When gaseous GeF3I (name: trifluoroiodogermane) is calculated with binary-encounter-Bethe (BEB) theory on Hartree-Fock orbitals with an ωB97M-V threshold (remark: not checked against measurements), the electron-impact ionization rate coefficient (Maxwellian electrons, kT = 2 eV) is 1.8e-16 m³/s, the electron-impact ionization rate coefficient (Maxwellian electrons, kT = 3 eV) is 1.6e-15 m³/s, the electron-impact ionization rate coefficient (Maxwellian electrons, kT = 5 eV) is 1.1e-14 m³/s and the electron-impact ionization rate coefficient (Maxwellian electrons, kT = 10 eV) is 5.9e-14 m³/s.

We ran PBE0-D3(BJ)//ωB97X-D3(BJ) on CFClI → CFI + Cl (gas phase) (remark: not checked against measurements) and found that its bond dissociation energy at 0 K is 2.96 eV.

We ran HSE06 on (Be, Zr)-codoped w-AlN with Be on 16.7% and Zr on 16.7% of cation sites (fully relaxed, single Al32Be8Zr8N48 SQS) (remark: the same calculation in r2SCAN+rVV10 missed its lab check) and found that its optical permittivity perpendicular to c is 4.86 and its optical permittivity along c is 5.03.

When F interstitial in low-density amorphous InGaZnO4 (4.75 g/cm³) (site of a twofold-coordinated fluoride anion at charge -1, F–In distances of 2.17 and 2.25 Å, Fermi energy at the conduction band edge, with respect to ½F2) is calculated with HSE06 (relaxed in HSE06) (remark: a learned potential made the glass; not checked against measurements; one site in one model), the formation energy (charge -1) is -3.30 eV.

We ran optB88-vdW//rev-vdW-DF2 on loss of one H atom from adsorbed CHCHCHC to the surface, forming CCHCHC* and H*, on Si-terminated TiSi2 (C54) (111) (remark: the same calculation in rev-vdW-DF2 missed its lab check; the surface itself rearranges) and found that its activation barrier from the adsorbed reactant is 1.22 eV.

We ran binary-encounter-Bethe (BEB) theory on Hartree-Fock orbitals with an ωB97M-V threshold on gaseous RuI (name: ruthenium monoiodide) (remark: not checked against measurements; Hartree-Fock's electronic state may differ from DFT's) and found that its total electron-impact ionization cross section at 8 eV is 0.000162 Å², its total electron-impact ionization cross section at 10 eV is 0.829 Å², its total electron-impact ionization cross section at 12 eV is 2.32 Å², its total electron-impact ionization cross section at 15 eV is 4.49 Å², its total electron-impact ionization cross section at 20 eV is 7.22 Å² and its total electron-impact ionization cross section at 30 eV is 10.1 Å².

When C2H6 adsorbed on bare W(110) (coverage 0.88 per nm², intact) is calculated with vdW-DF2 (remark: the same calculation in r2SCAN+rVV10 missed its lab check), the adsorption energy (negative if bound) is -0.20 eV.

When TiCl4 adsorbed on Ru(0001), with a quarter layer of O in hcp hollows (2×2) (coverage 0.99 per nm², reacted: split into TiCl3 (on O and Ru) and Cl (on Ru), 1 Ti-Cl bond opened) is calculated with vdW-DF2 (remark: not checked against measurements; other products may be lower), the reactive adsorption energy from the gas (negative if exothermic) is -1.98 eV.

We ran rev-vdW-DF2//r2SCAN+rVV10 on the reaction Si2H6(g) → SiH3* + SiH3* (dissociative adsorption) at the two atoms of one dimer (bare Si and bare Si) on otherwise H-covered Si0.5Ge0.5(001)-2×1 (2.46 nm² cell) (remark: not checked against measurements; one random arrangement of the alloy) and found that its adsorption energy before reaction (negative if bound) is -0.44 eV and its reaction energy (from the separated reactants to the product) is -2.40 eV.

When TiCl4 adsorbed on hydroxylated monoclinic HfO2(-111), with 2.3 terminal OH, 2.3 bridging OH and 2.3 H2O per nm² (coverage 0.76 per nm², intact) is calculated with RPBE-D3//r2SCAN+rVV10 (remark: not checked against measurements; partly dissociated, with a bond stretched by over 18%; a bond of the surface opens), the adsorption energy (negative if bound) is -1.80 eV.

We ran rev-vdW-DF2 on crystalline Ti(C7H13BN)Cl3 (crystal of discrete molecules, P21, 2 f.u. per primitive cell) and found that its density is 1.534 g/cm³, its lattice constant along the unique axis is 12.377 Å and its lowest optical phonon wavenumber at Γ is 20 cm-1.

We ran HSE06-D3(BJ) on r2SCAN+rVV10 geometries on a bilayer of H-WSTe (S-W-Te from the bottom) on WSe2 in AbA AbA stacking (sites lettered from the bottom, anions in capitals, strained to a common lattice) (remark: not checked against measurements) and found that its electrostatic potential step (vacuum above minus below) is 1484.9 mV.